Calculated properties

At the r2SCAN (our DFT code, on VASP's structure) level, P for Si in plane 4 (site 1, with 4 Si as neighbours) at a contact of amorphous Ti0.33Si0.67 on Si, sample 3 shows a segregation energy from the bulk of -0.43 eV and a shift of the electron barrier of -0.930 eV.

According to HSE06+SOC, P for Si in plane 3 (site 1, with 2 Ge and 2 Si as neighbours) at a contact of amorphous Ti0.50(Si,Ge)0.50 on Si0.5Ge0.5, sample 1 has a segregation energy from the bulk of -0.61 eV and a shift of the electron barrier of -0.629 eV.